Calculated properties

Q: What does r2SCAN molecular dynamics give for the recoil ejection of HfF5 from the surface of rearranged form of amorphous HfO2 with F, then modified (O replaced by 2 F: 5.0 per nm²) (kick along the outward normal to the group HfF5 as a whole with ligands that it shared with its neighbours, which has 2 Hf-F and 4 F-Hf bonds to the surface and whose Hf lies 1.82 Å below the highest atom, 1.19 nm² cell at 0 K, one trajectory after a recoil of 7.741 eV, the departing fragment being the kicked atoms with any ligands that hung on them, less any that have broken away) (remark: may be off, as the trajectory didn't conserve energy well; a learned potential made the glass)?
A: The elevation gain of the departing fragment at 23.04 fs is 0.51 Å, the elevation gain of the departing fragment at 53.04 fs is 1.02 Å, the elevation gain of the departing fragment at 89.04 fs is 1.51 Å, the elevation gain of the departing fragment at 140.04 fs is 2.02 Å, the elevation gain of the departing fragment at 212.04 fs is 2.50 Å and the elevation gain of the departing fragment at 314.03 fs is 3.01 Å.